Formula	Case	Functional	Remark	Stacking energy ΔE_stack relative to the AbBcA BaCcB registry [meV per unit cell]	Interlayer gap Δz between the interfacial atomic planes [Å]
a bilayer of α-In2Se3 (fourfold side up) on α-In2Se3 (fourfold side down) in AbBcA AcBbA stacking	at -4% biaxial strain, sites lettered from the bottom, anions in capitals	optB86b-vdW	not checked against measurements; a layer's own planes slip at some shifts, so it may keep its form only by symmetry; sensitive to the choice of valence shells	90.26	3.737
bilayer of α-In2Se3-type Ga2S3 (fourfold side up) on α-In2Se3-type Ga2S3 (fourfold side down) in AbBcA AcBbA stacking	stacking notation starts at the bottom, capitals mark anions	optB86b-vdW	not checked against measurements; sensitive to the choice of valence shells	74.24	3.726